{"formula": "substitutional F at the O site in a-InGaZnO with In:Ga:Zn = 4:2:3", "case": "mean over sites", "xc": "r2SCAN", "remark": "a learned potential made the glass; not checked against measurements; a lower hop is often missed; one hop doesn't show how mobile it is", "lowest F hopping barrier, q = +1 [eV]": 1.62}
{"formula": "V_O in amorphous In-Ga-Zn-O (In:Ga:Zn = 1:4:1 at. ratio)", "case": "mean over 5 sites with 3 Ga around the O site", "xc": "HSE06", "remark": "a learned potential made the glass; not checked against measurements", "lowest single-hop barrier, charge +2, vacancy moving [eV]": 0.64}